{"compound": "ZrSiC2", "space_group": "P3m1", "system": "at 7.5 GPa", "method": "r2SCAN", "frequency of the lowest Γ-point optical mode (negative values denote imaginary frequencies) [cm-1]": 174.6, "average κ_L at room temperature [W m-1 K-1]": 44.17, "κ_ph(300 K) perpendicular to the c axis [W m-1 K-1]": 52.88, "direction-averaged lattice contribution to the thermal conductivity at room temperature with every element isotopically pure [W m-1 K-1]": 46.98}
{"compound": "CsRb2TlCl6", "space_group": "R3", "method": "HISS", "bulk elastic modulus [GPa]": 15}
{"compound": "Ba2SeF2", "space_group": "I4/mmm", "method": "HLE17", "electron band mass [mₑ]": 1.07}
{"compound": "CdSiN2", "space_group": "I-42d", "system": "-2.4% biaxial strain in the (001) plane", "method": "SOGGA", "remark": "without LO-TO splitting", "ω_max(Γ) [cm-1]": 920}
{"compound": "Pd2Te2IBr3", "space_group": "Pm", "method": "r²SCAN+D3(BJ)", "average distance between I and its 2 nearest neighbours [Å]": 3.080, "average distance between Br and its 2 nearest neighbours [Å]": 2.759}
{"compound": "WSe3", "space_group": "Pm-3m", "system": "+1.6% biaxial strain in the (001) plane", "method": "vdW-DF-cx", "remark": "doubtful", "strain energy E_s [meV/atom]": 6.985}
{"compound": "TiNbGa6", "space_group": "P4/mmm", "method": "WC", "average volume per atom [Å3/atom]": 15.6}
{"compound": "BeCdO2", "space_group": "I-42d", "system": "at 12 GPa", "method": "LDA", "calculated energy gap [eV]": 1.64}
{"compound": "Si2STe2Se", "space_group": "Cm", "method": "r²SCAN+D3(BJ)", "enthalpy of formation [eV per atom]": -0.33}
{"compound": "BiO2", "space_group": "C2/c", "system": "-2.4% uniaxial strain along [100]", "method": "LDA", "remark": "without LO-TO splitting", "ω_max(Γ) [cm-1]": 651}
{"compound": "ZnCd3STe3", "space_group": "P3m1", "method": "PBEsol", "enthalpy of formation [eV per atom]": -0.37}
{"compound": "CaPtO3", "space_group": "Cmcm", "method": "TPSS", "remark": "doubtful: it includes the strain energy of another functional's geometry", "enthalpy of formation [eV per atom]": -1.62}
{"compound": "AgNb2B6", "space_group": "P6/mmm", "method": "PBEsol", "remark": "without LO-TO splitting", "ω_max(Γ) [cm-1]": 860}
{"compound": "PbSnSeTe", "space_group": "Amm2", "system": "+1% biaxial strain in the (010) plane", "method": "rev-vdW-DF2", "calculated energy gap [eV]": 0.00}
{"compound": "Ca5B3O9F", "space_group": "Cm", "system": "at 6 GPa", "method": "r2SCAN", "longest F bond length in the first coordination shell [Å]": 2.378, "ΔV/V_0 [%]": -5.392}
{"compound": "Ru2C", "space_group": "Pnnm", "method": "RPA@r²SCAN", "enthalpy of formation [eV per atom]": 0.36}
{"compound": "LiTiRhPb", "space_group": "F-43m", "method": "PBEsol", "static relative permittivity": 35.9}
{"compound": "VAgSi2", "space_group": "P4/mmm", "method": "PBEsol", "enthalpy of formation [eV per atom]": 0.01}
{"compound": "AlSbSiS", "space_group": "P3m1", "method": "MACE-MPA-0+D3(BJ) (machine-learned potential)", "enthalpy of formation [eV per atom]": -0.32}
{"compound": "Pb4S3Se", "space_group": "P4/mmm", "method": "PBEsol", "remark": "without LO-TO splitting", "ω_max(Γ) [cm-1]": 205}
{"compound": "Mg3Zr", "space_group": "Cmmm", "method": "r2SCAN", "density of states within about 0.2 eV of the Fermi energy [states/eV per atom]": 0.686, "average electron speed at the Fermi level [10⁵ m/s]": 4.476, "Drude ħω_p (rms average over x, y and z) [eV]": 4.723, "direction-averaged resistivity scaling figure of merit (ρ_0λ) [10⁻¹⁶ Ω m²]": 12.41}
{"compound": "Al4S4IClBr2", "space_group": "P1", "method": "PBE0", "calculated energy gap [eV]": 4.69}
{"compound": "Au2InGaSe4", "space_group": "I-42m", "method": "optB88-vdW", "remark": "without LO-TO splitting", "ω_max(Γ) [cm-1]": 238}
{"compound": "InGa3S4Te2", "space_group": "P1", "method": "r2SCAN", "static relative permittivity": 10.7}
{"compound": "SrFeCoSi2", "space_group": "I-4m2", "method": "r2SCAN", "frequency of the lowest Γ-point optical mode (negative values denote imaginary frequencies) [cm-1]": 150.7}
{"compound": "Rh2GaGe", "space_group": "Fm-3m", "method": "PET-OMat-S (machine-learned potential)", "enthalpy of formation [eV per atom]": -0.48}
{"compound": "HfZr2MoN4", "space_group": "I4/mmm", "method": "r2SCAN", "density of states within about 0.2 eV of the Fermi energy [states/eV per atom]": 0.515}
{"compound": "Sc2Zn", "space_group": "I4/mmm", "method": "r2SCAN", "resistivity ρ at 300 K [uOhm cm]": 68.4}
{"compound": "InGa2P2As", "space_group": "Imm2", "method": "r2SCAN", "hole effective mass (harmonic mean over directions) [mₑ]": 0.187}
{"compound": "BeHgS2", "space_group": "Pmc2_1", "method": "PBEsol", "enthalpy of formation [eV per atom]": -0.60}
{"compound": "W2MoSi6", "space_group": "Fmmm", "method": "PET-OMAD-S (machine-learned potential)", "average volume per atom [Å3/atom]": 13.3}
{"compound": "TiCuAl6", "space_group": "Cmmm", "method": "PET-OMAD-S (machine-learned potential)", "remark": "without LO-TO splitting", "ω_max(Γ) [cm-1]": 348}